gas-phase ligand exchange RhCp(CO)2 + AlH3 → RhH(CO)2 + AlH2Cp
functional: transition-state theory with Eckart tunneling on r²SCAN-D4//ωB97X-D3(BJ)
remark: not checked against measurements; in ωB97M-V at 300 °C it's limited by the products' separation, so only an upper bound; part of the path wasn't followed, so the barrier may be higher; overstated, as the saddle lies below the reactants
log10 rate constant (cm3 molecule-1 s-1, 100 °C, high-P limit): -20.7
log10 rate constant (cm3 molecule-1 s-1, 200 °C, high-P limit): -17.8
log10 rate constant (cm3 molecule-1 s-1, 300 °C, high-P limit): -15.9
log10 rate constant (cm3 molecule-1 s-1, 400 °C, high-P limit): -14.6

gas-phase oxidative addition MoCp(CO)(NO) + CH4 → MoH(CH3)Cp(CO)(NO)
functional: transition-state theory with Eckart tunneling on PW6B95-D3(BJ)//ωB97X-D3(BJ) (ωB97X-V for some structures)
remark: the same calculation in ωB97M-V missed its lab check on rates; may be far slower at low pressure
log10 rate constant (cm3 molecule-1 s-1, 100 °C, high-P limit): -14.1
log10 rate constant (cm3 molecule-1 s-1, 200 °C, high-P limit): -13.9
log10 rate constant (cm3 molecule-1 s-1, 300 °C, high-P limit): -13.8
log10 rate constant (cm3 molecule-1 s-1, 400 °C, high-P limit): -13.6

gas-phase formation of BCl2SiCl3 and HCl from BCl3 and SiHCl3 by silylation
functional: transition-state theory with Eckart tunneling on PBE0-D3(BJ)//ωB97X-D3(BJ)
remark: not checked against measurements
log10 rate constant (cm3 molecule-1 s-1, 100 °C, high-P limit): -37.7
log10 rate constant (cm3 molecule-1 s-1, 200 °C, high-P limit): -32.8
log10 rate constant (cm3 molecule-1 s-1, 300 °C, high-P limit): -29.6
log10 rate constant (cm3 molecule-1 s-1, 400 °C, high-P limit): -27.3

reaction of Ga(CH3)3 with N2H4 to form Ga(NH2NH)(CH3)2 and CH4 in the gas phase
functional: transition-state theory with Eckart tunneling on r²SCAN-D4//ωB97X-D3(BJ)
remark: the same calculation in ωB97M-V missed its lab check on rates
log10 rate constant (cm3 molecule-1 s-1, 100 °C, high-P limit): -19.7
log10 rate constant (cm3 molecule-1 s-1, 200 °C, high-P limit): -18.5
log10 rate constant (cm3 molecule-1 s-1, 300 °C, high-P limit): -17.7
log10 rate constant (cm3 molecule-1 s-1, 400 °C, high-P limit): -17.0